First-principles data

Compound & System & Functional & Remark & Cation–anion polar displacement along the film normal in cation plane 1 [Å] & Cation–anion polar displacement along the film normal in cation plane 2 [Å] & Cation–anion polar displacement along the film normal in cation plane 3 [Å] & Cation–anion polar displacement along the film normal in cation plane 4 [Å] & Cation–anion polar displacement along the film normal in cation plane 5 [Å] & Cation–anion polar displacement along the film normal in cation plane 6 [Å] \\
\hline
short-circuited NiAl(001)/Zn$_{0.67}$Mg$_{0.33}$O(0001)/NiAl(001) capacitor with a wurtzite film and Ni-terminated electrodes & 8 cation layers, chemically ordered alloy with zigzag chains of the minority cation, CsCl-structured NiAl strained to fit the film, sharp single-domain model, layers numbered in the direction of the polarization & r2SCAN+rVV10 & not checked against measurements & 0.58 & 0.62 & 0.62 & 0.62 & 0.62 & 0.62 \\
a shorted capacitor of wurtzite AlN (0001) between V(111) electrodes & 8 cation planes thick, bcc V strained to fit the film, abrupt single-domain model, planes counted from the interface that the polarization points away from & r2SCAN+rVV10 & not checked against measurements; an electrode reconstructed & 0.55 & 0.58 & 0.59 & 0.59 & 0.59 & 0.59 \\
WZ Zn$_{0.67}$Mg$_{0.33}$O(0001) between B-terminated ZrB$_2$(0001) plates with no voltage across them & 8 cation layers, chemically ordered alloy with zigzag chains of the minority cation, AlB$_2$-structured ZrB$_2$ strained to fit the film, sharp single-domain model, layers numbered in the direction of the polarization & r2SCAN+rVV10 & not checked against measurements & 0.65 & 0.68 & 0.66 & 0.65 & 0.65 & 0.65 \\
short-circuited asymmetric capacitor of tetragonal BaTiO$_3$ (001) (P4mm) on SrRuO$_3$(001) with SrO termination, topped by Al(001) & thickness 17 cation planes, TiO$_2$ ending, SrRuO$_3$ (cubic perovskite) and Al (fcc) strained to fit the film, abrupt monodomain, downward polarization, plane 1 at the top interface & r2SCAN+rVV10 & not checked against measurements; an electrode reconstructed & 0.26 & 0.19 & 0.19 & 0.16 & 0.17 & 0.15 \\
(001)-oriented ferroelectric PbZr$_{0.5}$Ti$_{0.5}$O$_3$ film (P4mm) sandwiched between short-circuited iridium-terminated IrAl(001) electrodes & 17 cation planes thick, ending in PbO, ordered alloy, CsCl-type IrAl strained to fit the film, abrupt single-domain model, planes counted from the interface that the polarization points away from & r2SCAN+rVV10 & not checked against measurements; the electrode is strained by up to 5.7% & 0.55 & 0.33 & 0.49 & 0.36 & 0.49 & 0.36 \\
polar tetragonal (P4mm) PbTiO$_3$(001) slab between the (001) faces of two short-circuited gold electrodes & 16 cation-plane slab terminated by TiO$_2$ at the bottom and PbO at the top, Au electrodes (fcc) strained in-plane to the film, abrupt interfaces, single domain, P up (away from the bottom interface), planes counted starting at the interface P points away from & r2SCAN+rVV10 & not checked against measurements; the electrode is strained by up to 5.7% & 0.30 & 0.32 & 0.29 & 0.36 & 0.28 & 0.37 \\
(111)-oriented polar orthorhombic Hf$_{0.5}$Zr$_{0.5}$O$_2$ (space group Pca2_1) between short-circuited (0001)-oriented ruthenium electrodes & 6 cation planes thick, ordered alloy, hcp Ru strained to fit the film, abrupt single-domain model, polarization counted from cubic fluorite, polarized from bottom to top, with one O vacancy just under cation plane 6 from the bottom (by its place in the cubic fluorite), on a site that is fourfold in the bulk, one per 45 Å², neutral cell, planes counted from the interface that the polarization points away from & r2SCAN+rVV10 & not checked against measurements; the vacancy moved to another sort of site, and these values are for that one & 0.16 & 0.19 & 0.18 & 0.19 & 0.18 & 0.33 \\
w-AlN(0001) capacitor (Pt(111) electrodes, shorted, V = 0) & 8 cation planes thick, fcc Pt strained to fit the film, abrupt single-domain model, with 1/3 N added for each outermost cation at its top interface, polarized away from the top interface, planes counted from the interface that the polarization points away from & r2SCAN+rVV10 & not checked against measurements; an electrode reconstructed & 0.54 & 0.60 & 0.60 & 0.60 & 0.60 & 0.60 \\
shorted capacitor of wurtzite Al0.67Sc0.33N (0001) on Pt(111) and under Hf-ended HfN(111) & 8 cation planes thick, ordered alloy with zigzag chains of the rarer cation, fcc Pt and rock-salt HfN strained to fit the film, abrupt single-domain model, polarized toward the top interface, planes counted from the interface that the polarization points away from & r2SCAN+rVV10 & not checked against measurements & 0.39 & 0.46 & 0.46 & 0.45 & 0.45 & 0.46 \\
a shorted capacitor of tetragonal (P4mm) PbZr0.5Ti0.5O3 (001) between Ni(001) electrodes & 16 cation planes thick, ending in (Zr,Ti)O2 below and PbO above, ordered alloy, fcc Ni strained to fit the film, single domain, polarized away from the top interface, planes counted from the interface that the polarization points away from & r2SCAN+rVV10 & not checked against measurements; an interface reacted & 0.87 & 0.34 & 0.39 & 0.30 & 0.41 & 0.31 \\
a shorted capacitor of wurtzite Al0.67Sc0.33N (0001) between Pt(111) electrodes & 8 cation planes thick, ordered alloy with zigzag chains of the rarer cation, fcc Pt strained to fit the film, abrupt single-domain model, with 1 N removed and 1 O added for each outermost cation at its top interface, polarized toward the top interface, planes counted from the interface that the polarization points away from & r2SCAN+rVV10 & not checked against measurements & 0.37 & 0.44 & 0.44 & 0.44 & 0.44 & 0.43 \\
a shorted capacitor of wurtzite Al0.67Sc0.33N (0001) between Ir(111) electrodes & 8 cation planes thick, ordered alloy with zigzag chains of the rarer cation, fcc Ir strained to fit the film, abrupt single-domain model, polarized from bottom to top, with one N vacancy in the outermost layer at the top interface, one per 55 Å², neutral cell, planes counted from the interface that the polarization points away from & r2SCAN+rVV10 & not checked against measurements & 0.45 & 0.49 & 0.48 & 0.48 & 0.47 & 0.48 \\